Relaxed structures from a DFT study of the gas-phase addition CrO2Cl2 + NH3 → Cr(NH2O)(OH)Cl2

They can include metastable forms and fragments. Learned potentials proposed many of the starting structures.

A free molecule (2 Cl, 1 Cr, 3 H, 1 N and 2 O atoms, triplet), relaxed in ωB97X-D3(BJ):
9
pbc="F F F"
Cr -0.041 -0.361 0.504
Cl 1.124 0.52 2.077
Cl -1.171 -1.901 1.546
N -0.089 1.276 -0.693
H -0.015 1.212 -1.704
H 0.021 2.216 -0.326
O -1.261 0.69 -0.237
O 0.785 -1.353 -0.666
H 0.647 -2.299 -0.5

An intermediate (2 Cl, 1 Cr, 3 H, 1 N and 2 O atoms, singlet), relaxed in ωB97X-D3(BJ):
9
pbc="F F F"
Cr 0.643 0.947 0.882
Cl -0.574 -0.662 1.896
Cl 2.766 0.723 1.277
O 0.038 2.338 1.039
O 0.383 0.212 -0.872
N -0.629 -0.716 -1.032
H -1.427 -0.291 -1.512
H -0.278 -1.497 -1.594
H -0.922 -1.054 -0.083
